Calculated properties

Compound & Space group & System & Functional & Remark & V/N [Å3/atom] \\
\hline
Mg4ZnTe5 & R3m & - & r2SCAN & - & 32.7 \\
Nb2S5 & C2/m & - & PBEsol & - & 26.0 \\
GaAlP2 & Pmm2 & - & PET-OMat-S (machine-learned potential) & - & 20.9 \\
Si3Al5 & Cmmm & - & PBEsol & - & 15.3 \\
cesium gold bromide (Cs₂AuBr) & P4/mmm & - & PBEsol & - & 37.5 \\
titanium niobium boride (Ti₂NbB₂) & P4/mbm & - & r2SCAN & - & 12.0 \\
Ru-Cu-Al compound Ru₃Cu₂Al₅ & P4/mmm & - & PBEsol & - & 13.1 \\
Mn-Fe-Al compound Mn₃FeAl₄ & P4/mmm & - & HSE06 & doubtful: it relaxed to a cell whose proportions differ from the given one's by over 8% & 14.9 \\
SrPbBrCl₃ & Pmm2 & - & r2SCAN+rVV10 & - & 29.3 \\
Y3LiCu2 & P4/mmm & - & HSE12 & - & 22.8 \\
potassium lithium bismuth arsenide (K₂Li₄BiAs) & Pmm2 & - & PBEsol+D3(BJ) & - & 23.6 \\
BaAuAgGe2 & I-4m2 & - & r2SCAN & - & 22.8 \\
Cs₂KZrOCl₅ & I4mm & - & SevenNet-l3i5 (machine-learned potential) & - & 32.1 \\
Mn2CoIn & F-43m & -1.5% biaxial strain in the (111) plane & r2SCAN+rVV10 & not the ground state & 14.2 \\
CaMgO2 & Pmmn & +1.6% biaxial strain in the (001) plane & rigid-ion Morse (force field) & - & 11.9 \\
AlBNP & Pmm2 & (010) biaxial strain, ε = -3% & r2SCAN-L & - & 10.8 \\
Mo-Ru-Rh-Pt compound MoRuRhPt & Pmmm & - & r2SCAN+SOC & - & 14.4 \\
yttrium scandium aluminum nitride (YSc₂AlN₄) & Pmmm & - & PBEsol & - & 11.3 \\
lanthanum palladium zinc germanide (LaPdZnGe₂) & I4̄m2 & - & HSE06 & - & 19.3 \\
HfCu₃Se₃S & R3m & - & r2SCAN & - & 22.6 \\
V3Mo & Fm-3m & - & PBEsol & - & 13.5 \\
In4P3Sb & Amm2 & - & SOGGA & - & 27.3 \\
vanadium selenide (V₂Se) & P4/nmm & - & r2SCAN+D3(BJ) & - & 15.4 \\
RbScGeCl₆ & P312 & (101̄0) biaxial strain, ε = -1.5% & GAM & - & 31.5 \\